Simulation summary

Task: estimate the HSE06 result for the (112̄0) facet of Cs₃K₂AuAs₂ (space group R3̄m, no. 166) (film thickness 6.0 Å) (remark: doubtful: the result may have an error that comes from the set-up or the analysis).
Answer: calculated smallest direct gap 0.304 eV

Q: What does HSE06 give for a neutral palladium vacancy in Hf₂Pd (space group Fd3̄m, no. 227) (24-atom cell, Pd-rich growth conditions) (remark: doubtful: it includes the strain energy of another functional's geometry)?
A: The defect formation energy is 3.62 eV.